Computed values

crystal	space group	theory	remark	result
Mg<sub>2</sub>Si<sub>2</sub>As<sub>3</sub>P	C2	r²SCAN	-	atomic volume 22.7 Å³/atom
AgCdAlTe<sub>3</sub>	Cm	an optimally tuned hybrid (PBE-based)	-	optimally tuned short-range exact-exchange fraction 33.4 %; position variance ⟨r²⟩ − ⟨r⟩² of the tuning Wannier function 3.16 Å²
AgPN<sub>2</sub>	I-42d	a thermal average over PBEsol's bands (fitted to HSE06's, with spin-orbit coupling)	-	conductivity effective mass of holes from the HSE06 band structure 1.297 m₀
ZnBe<sub>2</sub>Te<sub>3</sub>	Cc	r²SCAN	-	G 36 GPa; E-modulus 88 GPa
In3Ga5O12	Ia-3d	HSE	-	calculated band-gap energy 3.41 eV
GeAs<sub>4</sub>Te<sub>7</sub>	P-3m1	r2SCAN+D4	-	atomic volume 28.0 Å³/atom
ZrVN	P4/nmm	r²SCAN	-	width of the spectral range with hyperbolic behavior 0.00 eV; chroma 1; CIELAB L* 71.8; CIELAB a* 1; b* component in CIE L*a*b* color space 0.0; smallest principal plasma frequency ħω_p 4.80 eV
Ba<sub>3</sub>Ag<sub>3</sub>Au<sub>2</sub>	Cmcm	r²SCAN	-	G 15 GPa; E-modulus 39 GPa
Sc3InO6	Cmc21	r²SCAN	-	atomic volume 11.6 Å³/atom
FeTiO<sub>3</sub>	P-1	r2SCAN+U	with a line 98% as strong at 527 cm⁻¹	position of the strongest infrared absorption line 283 1/cm
Hf<sub>2</sub>GaSi	Amm2	r²SCAN	-	ΔE<sub>f</sub> -0.75 eV per atom
Ba<sub>4</sub>Sr<sub>8</sub>Ca	R-3m	LDA	-	atomic volume 48.9 Å³/atom